DFT results

formula	system	method	remark	result
Al-doped polar orthorhombic Hf0.5Zr0.5O2 (Pca2₁) with Al on 6.25% of cation sites and charge-compensating vacancies on 1.56% of O sites	(111) film at +2% biaxial strain, one quasi-random Hf15Zr15Al2O63 cell, uniform polarization reversal with oxygen crossing the cation planes, through Pbcm	r2SCAN+rVV10	-	volume per cation site (at the transition state) 33.58 Å³; theoretical band gap (at the transition state) 3.91 eV
wurtzite Zn0.67Mg0.33O with Ca on 4.17% of the cation sites	stress-free, one quasi-random Zn30Mg16Ca2O48 cell	r2SCAN+rVV10	-	volume per cation site 23.79 Å³; c/a ratio 1.581; mean internal parameter u 0.3855
Ca-doped polar orthorhombic ZrO2 (Pca2₁) with Ca on 3.12% of cation sites and charge-compensating vacancies on 1.56% of O sites	clamped to the polar phase's (001) plane at +3% biaxial strain, in its own lowest orientation, one quasi-random Zr31CaO63 cell	r2SCAN+rVV10	-	volume per cation site 35.25 Å³; mean in-plane stress (positive if tensile) 8.2 GPa
polar orthorhombic Hf0.5Zr0.5O2 (space group Pca2₁)	(001) film at +1% biaxial strain, one quasi-random Hf16Zr16O64 cell, lowest unconstrained path found for polarization reversal in 32 formula units	r2SCAN+rVV10	the saddle is unconfirmed	volume per cation site (at the transition state) 34.40 Å³; theoretical band gap (at the transition state) 4.66 eV